Task: estimate the rev-vdW-DF2 result for PbO (space group I4/m, #87).
Answer: computed largest spacing between adjacent energy levels near the Fermi level 1.281 eV and computed highest occupied to lowest unoccupied eigenvalue gap 1.281 eV
Measurements on PbO (phase not stated) find a band gap of 2.8 eV.

Q: What does r²SCAN+D3(BJ) give for neutral antisite phosphorus on the gallium sublattice (PGa) (site 4 of 5) in Ga5AlNP5 (space group Pm, #6) (calculated in a cell of 24 atoms)?
A: The computed largest spacing between adjacent energy levels near the Fermi level is 0.321 eV.

Q: What does HSE06 give for a silver substitutional on copper (AgCu) in orthorhombic Cu2ZnSiSe4 (1-in-8 replacement)?
A: The computed largest spacing between adjacent energy levels near the Fermi level is 1.657 eV and the computed highest occupied to lowest unoccupied eigenvalue gap is 1.657 eV.
In experiments on undoped Cu2ZnSiSe4 (wurtz-stannite, Pmn21), the band gap is 2.2 eV (300 K, indirect).

Task: estimate the HSE06@PBE result for the neutral tellurium vacancy (VTe) (site 2 of 2) in a sheet of Mo5Se8Te2 (calculated in a cell of 30 atoms).
Answer: computed largest spacing between adjacent energy levels near the Fermi level 1.242 eV and computed highest occupied to lowest unoccupied eigenvalue gap 1.242 eV

Q: What does HISS give for the neutral bismuth vacancy (VBi) in CsBiO2 (space group C2/c, #15) (calculated in a cell of 32 atoms)?
A: The computed largest spacing between adjacent energy levels near the Fermi level is 1.917 eV, the computed highest occupied to lowest unoccupied eigenvalue gap is 1.917 eV, the net spin magnetic moment per cell is 1 Bohr magnetons and the maximum local spin moment is 0.356 Bohr magnetons.

Task: estimate the HSE06 result for a lutetium substitutional on strontium (LuSr) in SrMg5Bi4 (space group P-3m1, #164) (1-in-4 replacement) (remark: doubtful: the k-mesh, or the interpolation on it, may be too coarse).
Answer: computed largest spacing between adjacent energy levels near the Fermi level 0.418 eV

Task: estimate the HSE06 result for an antimony substitutional on selenium (SbSe) in wurtzite ZnSe (1-in-18 replacement).
Answer: computed largest spacing between adjacent energy levels near the Fermi level 1.347 eV and maximum local spin moment 0.360 Bohr magnetons
In experiments on undoped ZnSe (wurtzite, P63mc), the band gap is 2.8 eV (300 K, direct).

Task: estimate the HISS result for In6NPAs4 (space group C2, #5).
Answer: computed largest spacing between adjacent energy levels near the Fermi level 0.504 eV and computed highest occupied to lowest unoccupied eigenvalue gap 0.504 eV

Q: What does PBEsol give for the neutral zinc vacancy (VZn) (site 1 of 8) in Zn8SSe7 (space group P3m1, #156) (calculated in a cell of 48 atoms) (remark: doubtful: the moment doesn't fit the electron count, so bands are partly filled on this k-mesh)?
A: The computed largest spacing between adjacent energy levels near the Fermi level is 1.067 eV and the computed highest occupied to lowest unoccupied eigenvalue gap is 0.000 eV.

Q: What does r2SCAN give for a cadmium substitutional on zinc (CdZn) in ecandrewsite (ZnTiO3) (12.5% Cd doping)?
A: The computed largest spacing between adjacent energy levels near the Fermi level is 3.495 eV and the computed highest occupied to lowest unoccupied eigenvalue gap is 3.495 eV.
As measured, undoped ZnTiO3 (R-3) has a band gap of 3.1 eV.

Task: estimate the r²SCAN+SOC result for a neutral Sn vacancy (next to 3 S and 3 Se) in a sheet of Sn2PtS4Se2 (27-atom cell).
Answer: computed largest spacing between adjacent energy levels near the Fermi level 0.880 eV and computed highest occupied to lowest unoccupied eigenvalue gap 0.880 eV

Task: estimate the HSE06 result for Sn3Si5Ge8 (space group Pm, #6).
Answer: computed largest spacing between adjacent energy levels near the Fermi level 0.448 eV and computed highest occupied to lowest unoccupied eigenvalue gap 0.448 eV

Task: estimate the optB86b-vdW result for ZnP2O4H4 (space group Pmma, #51).
Answer: computed largest spacing between adjacent energy levels near the Fermi level 4.138 eV and computed highest occupied to lowest unoccupied eigenvalue gap 4.138 eV

Q: What does LDA give for neutral antisite scandium on the thallium sublattice (ScTl) (site 2 of 2) in ScTl2InBr6 (space group R3, #146) (calculated in a cell of 30 atoms)?
A: The computed largest spacing between adjacent energy levels near the Fermi level is 2.236 eV and the computed highest occupied to lowest unoccupied eigenvalue gap is 0.000 eV.

Task: estimate the GW (G0W0 from r²SCAN) result for Y2VPO8 (space group I-4m2, #119).
Answer: computed largest spacing between adjacent energy levels near the Fermi level 5.866 eV and computed highest occupied to lowest unoccupied eigenvalue gap 5.866 eV

Task: estimate the r²SCAN0 result for a neutral lithium interstitial (Li_i) in ZrSnPt2S8 (space group P3m1, #156) (calculated in a cell of 36 atoms).
Answer: computed largest spacing between adjacent energy levels near the Fermi level 0.678 eV and computed highest occupied to lowest unoccupied eigenvalue gap 0.000 eV

Task: estimate the HSE06+SOC result for chalcopyrite AgInTe2.
Answer: computed largest spacing between adjacent energy levels near the Fermi level 0.717 eV and computed highest occupied to lowest unoccupied eigenvalue gap 0.717 eV
As measured, it has a band gap of 0.96 eV (chalcopyrite).

Task: estimate the r2SCAN result for the neutral phosphorus vacancy (VP) (site 5 of 5) in Ga6AlP5As2 (space group Cm, #8) (calculated in a cell of 42 atoms).
Answer: computed largest spacing between adjacent energy levels near the Fermi level 0.583 eV and computed highest occupied to lowest unoccupied eigenvalue gap 0.261 eV

Task: estimate the GW (G0W0 from PBEsol) result for a neutral Sc-on-Sb antisite (site 2 of 5) in ScSb5Se3Te6 (space group P1) (30-atom cell).
Answer: computed largest spacing between adjacent energy levels near the Fermi level 0.959 eV and computed highest occupied to lowest unoccupied eigenvalue gap 0.959 eV

Q: What does LC-ωPBE give for the neutral lead self-interstitial (Pb_i) in Pb4Se3Te (space group Cmmm, #65) (calculated in a cell of 32 atoms) (remark: doubtful)?
A: The computed largest spacing between adjacent energy levels near the Fermi level is 3.633 eV.

Task: estimate the DSH result for a neutral O vacancy (site 3 of 5) in Lu2AlNbO7 (space group Cm) (33-atom cell).
Answer: computed largest spacing between adjacent energy levels near the Fermi level 4.407 eV and computed highest occupied to lowest unoccupied eigenvalue gap 4.407 eV

Task: estimate the HSE06 result for GaAlPSb (space group Pm, #6).
Answer: computed largest spacing between adjacent energy levels near the Fermi level 0.693 eV and computed highest occupied to lowest unoccupied eigenvalue gap 0.693 eV

Task: estimate the HSE06 result for KAuS3 (space group C2/c, #15).
Answer: computed largest spacing between adjacent energy levels near the Fermi level 2.711 eV and computed highest occupied to lowest unoccupied eigenvalue gap 2.711 eV

Q: What does HSE06 give for an indium substitutional on germanium (InGe) (site 1 of 5) in Sn2Ge6Se7Te (space group Cm, #8) (1-in-12 replacement)?
A: The computed largest spacing between adjacent energy levels near the Fermi level is 0.614 eV and the computed highest occupied to lowest unoccupied eigenvalue gap is 0.000 eV.

Q: What does evGW0@r²SCAN give for Sr3VN3 (space group Cmcm)?
A: The computed largest spacing between adjacent energy levels near the Fermi level is 1.407 eV and the computed highest occupied to lowest unoccupied eigenvalue gap is 1.407 eV.

Q: What does HSE06 give for an indium substitutional on silicon (InSi) in SiP2O7 (space group P21/c, #14) (1-in-4 replacement)?
A: The computed largest spacing between adjacent energy levels near the Fermi level is 6.457 eV, the net spin magnetic moment per cell is 1 Bohr magnetons and the maximum local spin moment is 0.146 Bohr magnetons.

Task: estimate the GW (G0W0 from r²SCAN) result for an indium substitutional on aluminum (InAl) in Ba3AlN3 (space group P63/m, #176) (1-in-6 replacement).
Answer: computed largest spacing between adjacent energy levels near the Fermi level 0.470 eV and computed highest occupied to lowest unoccupied eigenvalue gap 0.470 eV

Task: estimate the PBEsol0 result for Cd5HgSSe5 (space group R3, #146).
Answer: computed largest spacing between adjacent energy levels near the Fermi level 1.890 eV and computed highest occupied to lowest unoccupied eigenvalue gap 1.890 eV

Task: estimate the PBEsol result for a sulfur substitutional on phosphorus (SP) in Cd3PCl3 (space group Pm, #6) (1-in-4 replacement).
Answer: computed largest spacing between adjacent energy levels near the Fermi level 1.114 eV and computed highest occupied to lowest unoccupied eigenvalue gap 0.000 eV
Experimentally, undoped Cd3PCl3 (phase not stated) has an optical gap of 2.7 eV (UV-visible absorption).

Task: estimate the PBEsol result for Hf substituting for Ti in TiSi3C4 (space group Amm2) (1 in 6) (remark: doubtful: the cell isn't fully relaxed).
Answer: computed largest spacing between adjacent energy levels near the Fermi level 1.317 eV and computed highest occupied to lowest unoccupied eigenvalue gap 1.317 eV

Q: What does r²SCAN-L give for Zn7Se2Te5 (space group Cm, #8)?
A: The computed largest spacing between adjacent energy levels near the Fermi level is 0.910 eV and the computed highest occupied to lowest unoccupied eigenvalue gap is 0.910 eV.

Task: estimate the CAM-B3LYP result for CdZnTe2 (space group P1, #1).
Answer: computed largest spacing between adjacent energy levels near the Fermi level 4.175 eV and computed highest occupied to lowest unoccupied eigenvalue gap 4.175 eV